formula	symmetry	theory	formation enthalpy [eV atom⁻¹]
RuBr3F	P2/c	r2SCAN+rVV10	-0.7
CaTaAsO6	P-31c	r2SCAN	-2.5
Ca2Pd17	R-3m	r2SCAN	-0.2
Li3Sr2TaN4	Pnnm	r2SCAN	-1.1
CaLaZnSn	F-43m	r2SCAN	-0.6
La3Ru2Sn2	Immm	r2SCAN	-0.6
Sr2GeAsN	P21/m	r2SCAN	-0.9
KCoNpCl6	P312	r2SCAN+U+rVV10	-1.9
Ag6Cu3F14	P3	r2SCAN	-1.4
RbBa2IO6	R-3	r2SCAN	-1.9
Hf2AuN	Cmcm	r2SCAN	-1.3
ScMnSi2	Pbam	r2SCAN	-0.6
Sr2GaTaO6 (strontium gallium tantalate)	C2/m	r2SCAN	-3.1
SO2ClF	Pca21	r2SCAN+rVV10	-1.3
Rb2TeI2Br4	I4/m	r2SCAN+rVV10	-1.1
Ba4PdIn	C2/c	r2SCAN	-0.4